Calculated properties

Compound  Symmetry  Case  Functional  Remark  Result
cubic TiV<sub>2</sub>Mo  F-43m, no. 216  -  AM05  -  density of states within about 0.4 eV of the Fermi level 1.613 states/eV per atom
Ba2CuSi2O7  P-421m  -  AM05+U  -  magnetic moment 0.08 μB/atom
Rh8Pd  I4/mmm  neutral B interstitial, 27-atom cell, Rh-rich  HSE  doubtful: it includes the strain energy of another functional's geometry  formation energy -0.60 eV
monoclinic Rb<sub>2</sub>SnZn<sub>2</sub>Te<sub>4</sub>  C2/m, no. 12  -  HSE  -  calculated smallest direct gap 1.421 eV
tetragonal Y<sub>2</sub>Au<sub>3</sub>Al<sub>4</sub>Sn  P-4m2, no. 115  -  optB88-vdW  -  density of states within about 0.4 eV of the Fermi level 0.324 states/eV per atom
ferroelectric LiNbO<sub>3</sub>  -  La on the Nb site, 1 of 8 replaced  r²SCAN  -  net spin moment of the cell 2 μB; largest spin moment on one atom 0.573 μB
rhombohedral Mg<sub>4</sub>PtSi<sub>2</sub>  R-3m, no. 166  -  MVS  -  calculated band gap 0.00 eV
Sc9ZrAl2  P4/mmm  Sn substituting for Al, 1 in 4  r²SCAN  -  lattice constant a 4.475 Å; lattice constant c 13.66 Å; mean distance from the doped site to its 12 nearest neighbours 3.194 Å; change in volume per atom 0.889 %
Rh<sub>2</sub>B  -  (001)-oriented film, with a thickness of about 8 Å  r²SCAN  -  density of states within about 0.2 eV of the Fermi level 0.897 states/eV per atom
tetragonal La<sub>2</sub>Ni<sub>2</sub>GeSi  P4mm, no. 99  Cu on the Si site, 1 of 4 replaced  r²SCAN  -  density of states within about 0.4 eV of the Fermi level 0.714 states/eV per atom
cubic Pt<sub>3</sub>Au  Pm-3m, no. 221  -  MACE-MPA-0 (machine-learned potential)  -  elastic Debye temperature 205.1 K
cubic WMo<sub>2</sub>Cr  F-43m, no. 216  -  PBEsol+DMFT  -  largest lasting moment of a d shell in the paramagnet 0.191 μB; largest instantaneous moment of a d shell 1.950 μB
Co2PdNi  P3m1  Cu substituting for Pd (next to 3 Co and 9 Pd), 25% Cu  AM05+SOC  doubtful: the average over energy may be far from the value at the Fermi level itself, and can even change the other way  density of states within about 0.4 eV of the Fermi level 1.096 states/eV per atom
hexagonal Ti<sub>3</sub>Se<sub>4</sub>  P6<sub>3</sub>/m, no. 176  Hf on the Ti site, 1 of 12 replaced  GFN1-xTB (tight binding)  -  density of states within about 0.4 eV of the Fermi level 2.728 states/eV per atom
cubic K<sub>2</sub>LiRhF<sub>6</sub>  Fm-3m, no. 225  -  r²SCAN  -  electron effective mass 3.02 m_e
trigonal BaZrAs<sub>2</sub>O<sub>8</sub>  P-3, no. 147  Ge on the As site, 1 of 6 replaced  HSE  -  calculated widest gap near the Fermi level 4.637 eV; calculated gap between filled and empty levels 1.409 eV; net spin moment of the cell 1 μB; largest spin moment on one atom 0.686 μB
PtCuAl4  C2/m  (100) surface, 20.2 Å film  r²SCAN+D3(BJ)-ATM  -  surface energy 1.55 J/m2
cubic HfIrCu<sub>4</sub>  F-43m, no. 216  Co on the Ir site, 1 of 4 replaced  r²SCAN  -  density of states within about 0.4 eV of the Fermi level 0.566 states/eV per atom; spin polarisation near the Fermi level -5.48 %; net spin moment of the cell 1.606 μB; largest spin moment on one atom 1.831 μB
monoclinic MgAgInSe<sub>3</sub>  Cm, no. 8  (010) facet, t<sub>film</sub> = 6.4 Å  HSE12s  -  electron affinity 3.93 eV
trigonal Mo<sub>2</sub>Si  P-31m, no. 162  -  mBEEF  -  reflectance at 589 nm 55.84 %; refractive index at 589 nm 4.842; extinction coefficient at 589 nm 3.120; refractive index at 193 nm 1.149; extinction coefficient at 193 nm 2.544
InBi  P4/nmm  P substituting for Bi, 12.5% P  r²SCAN  doubtful: it relaxed to a cell whose proportions differ from the given one's by over 8%  density of states within about 0.4 eV of the Fermi level 0.336 states/eV per atom
tetragonal Ti<sub>3</sub>RhZn<sub>2</sub>  P4mm, no. 99  (110) facet, t<sub>film</sub> = 6.6 Å  r²SCAN+D3(BJ)  -  work function 4.60 eV
hexagonal V<sub>4</sub>AuC<sub>3</sub>  P6<sub>3</sub>/mmc, no. 194  -  r²SCAN  -  density of states within about 0.4 eV of the Fermi level 0.566 states/eV per atom
rhombohedral In<sub>6</sub>AlAs<sub>6</sub>Sb  R3m, no. 160  -  r²SCAN  -  lattice constant a 4.320 Å; lattice constant c 74.32 Å